Computed values

Task: estimate the r2SCAN, harmonic result for MgSnO₂F₂ (space group Pmma) (element: Sn).
Answer: lowest Γ-point optical phonon frequency (r2SCAN, negative if imaginary) 30 cm-1, maximum Γ-point phonon frequency ω_max (r²SCAN, no non-analytic term correction) 787 cm-1, lowest r2SCAN vibrational frequency among modes that double the unit cell (negative for an imaginary mode) 12 cm-1, r2SCAN most negative phonon frequency (0 if no imaginary modes) 0 cm-1, highest r2SCAN phonon frequency 792 cm-1 and r2SCAN phonon frequency averaged over all modes 350 cm-1

Q: What does r2SCAN+U give for K₂Cu₃(SeO₃)₄ (space group C2/m)?
A: The formation energy is -1.1 eV atom⁻¹.

Q: What does DFT-r2SCAN give for B₂P₂O₇F₂ (space group R3̄)?
A: The formation energy is -2.5 eV atom⁻¹.

Task: estimate the DFT-PBEsol result for ZrNb₂W (space group Fm3̄m).
Answer: V/N 18 A^3/atom

Q: What does HSE06 with spin-orbit coupling where it matters, averaged at 300 K, over all directions give for Si₈BC₈P (space group P3m1)?
A: The avg. m_h* at the HSE06 level is 0.73 m_e.

Q: What does Boltzmann equation in PET-MAD, on a structure that the potential relaxed and DFT didn't give for KMg8Ge2As3 (space group P-3m1) (temperature: 300)?
A: The orientationally averaged κ_ph at T = 300 K from the BTE with MLIP force constants is 3.08 W/m-K, the MLIP-BTE lattice thermal conductivity κ_L in the best-conducting direction at 300 K is 3.90 W/m-K, the lattice thermal conductivity along the least conductive direction at 300 K (BTE, machine-learned potential) is 1.42 W/m-K, the ratio of κ_L along the most conductive direction to that along the least conductive at 300 K (Boltzmann transport, ML interatomic potential) is 2.74, the directionally averaged lattice thermal conductivity κ_L of the isotopically pure crystal at 300 K from the phonon BTE with an ML potential is 3.11 W/m-K and the mean frequency-normalised phonon linewidth at 300 K from MLIP-based Boltzmann transport is 1.83 %.

Q: What does HSEsol give for Na₂TlCl₅ (space group Cmcm)?
A: The V/N is 29 A^3/atom.

Q: What does DFT-r2SCAN give for Sc4ZrAu5 (space group P4/m)?
A: The G is 31 GPa and the Young's modulus (Y) is 85 GPa.